DFT results

## Si(110) with adsorbed H covering the rest of the surface, cell's unreacted Si-H bonds (8, held in place) around the step SiH2Cl2(g) → SiHCl2* + H* (at two bonded surface atoms (bare Si and bare Si)), computational cell 1.3 nm² in area
PBEsol Born charges results
remark: not checked against measurements; rough, from few k-points
ΣI_IR of their stretches (before the step, E ∥ surface normal): 58 km/mol